When double perovskite strontium copper tungstate is calculated with LDA, the net moment is 0.00 μB/atom.

When the (110) surface of HfVAu4 [P4/mmm] (4.9 Å film) is calculated with HSE06, the net moment is 0.46 μB/atom.

When TaMn2Co3 (0 1 0) [Cmmm] (12.3 Å film) is calculated with PBEsol, the net moment is 1.48 μB/atom.

When the (100) surface of KNa2CrO4 [I-42m] (5.7 Å film) is calculated with r²SCAN+rVV10, the net moment is 0.12 μB/atom.

We ran r2SCAN on tricobalt boride (1 0 0) [Pnma] (5.1 Å film) and found that its net moment is 1.19 μB/atom.

We ran vdW-DF on ScHfCuGa [F-43m] and found that its net moment is 0.00 μB/atom.

We ran PBEsol on a (100) slab of VZnGa2 (about 9 Å thick, with Nb for the outermost V) and found that its net moment is 0.03 μB/atom.

When Fe5O8 [C2/m] is calculated with HSE12s, the net moment is 1.38 μB/atom.

We ran HSE06 on the (11-20) surface of β-USi2 [P6/mmm] (10.0 Å film) (remark: doubtful: the cells may be in different spin or electronic states, so their differences needn't come from the stated change) and found that its net moment is 0.78 μB/atom.

When Pt3Ni (1 1 0) [Pmmm] (6.6 Å film) is calculated with EV93, the net moment is 0.54 μB/atom.

We ran r2SCAN on Co2AgAl4 (11-20) [R3m] (7.0 Å film) and found that its net moment is 0.41 μB/atom.

When L21 NdCu2In (1 1 0) (4.7 Å film) is calculated with MS-B86bl, the net moment is 0.97 μB/atom.

When Co3Ni2 (11-20) [R-3m] (6.1 Å film) is calculated with PBEsol, the net moment is 1.31 μB/atom.

When Mn3Ge (0001) [P63/mmc] (6.2 Å film) is calculated with PBEsol (remark: doubtful), the net moment is 0.72 μB/atom.

When CaCo2As2 (1 0 1) [I4/mmm] (11.0 Å film) is calculated with PBEsol, the net moment is 0.05 μB/atom.

When the (110) surface of MgVO3 [Cmcm] (9.3 Å film) is calculated with PBEsol, the net moment is 0.20 μB/atom.

When Ti8V3CrIr4 [Pm-3m] is calculated with LAK, the net moment is 0.43 μB/atom.

We ran r²SCAN+D3(BJ)-ATM on VAlO3 [P21/m] (remark: not the ground state) and found that its net moment is 0.40 μB/atom.

When Zr2Fe3Si (10-10) [P63/mmc] (4.3 Å film) is calculated with HISS, the net moment is 1.30 μB/atom.

When VMnAl2 (1 1 0) [F-43m] (12.4 Å film) is calculated with HLE16, the net moment is 1.86 μB/atom.

We ran PBEsol on cupric sulfate (1 0 1) [P-42c] (11.8 Å film) (remark: doubtful) and found that its net moment is 0.14 μB/atom.

When Ni4Au3 (0 0 1) [I4/mmm] (12.1 Å film) is calculated with r²SCAN+rVV10, the net moment is 0.44 μB/atom.

We ran HSEsol on MoCo5 (10-10) [P-62m] (15.1 Å film) and found that its net moment is 1.53 μB/atom.

We ran BEEF-vdW on Na3FeSiCO7 [P21/m] (remark: not the ground state) and found that its net moment is 0.38 μB/atom.